We ran r2SCAN meta-GGA on substitutional aluminum (Al_Hf) near the interface in an amorphous HfO2-on-InGaZn4O7 stack, both layers amorphous (layer: amorphous HfO2, distance from interface 1: 1.0 Å, bonded atoms: 5 O) (remark: one site in one model; shallow levels aren't counted) and found that its stable charge with the Fermi level at the VBM of amorphous InGaZn4O7 is 1 e and its stable charge with the Fermi level at the CBM of amorphous InGaZn4O7 is -1 e.